Calculated properties

[r2SCAN on r2SCAN+rVV10 geometries] uncovered (110) face of molybdenum, surface Mo atom (bonded to 10 Mo, and to N of the adsorbate; 0.1 Å above the adsorbate-free surface's top heavy atom) beside intact adsorbed NEt3, θ = 0.89 nm⁻²: Bader charge of Mo (ground state) = 0.16 e, Bader charge of Mo (with the core hole, counting its charge) = -0.27 e